volume diffusion of Ni in fcc Cu
functional: RPBE
remark: the same calculation in r2SCAN missed its lab check
energy of substitutional Ni above the most favourable Ni configuration there: 0.00 eV
ΔE(Ni_Cu–V_Cu) vs. the lowest-energy Ni configuration there: 0.99 eV